First-principles data

HfNi₉Si₂ (hafnium nickel silicide) in P4/mmm | DFT (r2SCAN) | CIELAB lightness L*: 82 | a* value: 2 | b*: 7 | metric chroma C*_ab: 7
SrCaLa₂Te₄ (strontium calcium lanthanum telluride) in P2/m | r2SCAN+rVV10 | CIELAB lightness L*: 43 | a* value: 5 | b*: -16 | metric chroma C*_ab: 17
La₂Ni₄GaGe₃ (lanthanum nickel gallium germanide) in P4̄m2 | DFT (r2SCAN) | CIELAB lightness L*: 74 | a* value: 2 | b*: 7 | metric chroma C*_ab: 8
Ca₂GeOSr in P4/mmm | DFT (r2SCAN) | CIELAB lightness L*: 65 | a* value: 1 | b*: -2 | metric chroma C*_ab: 2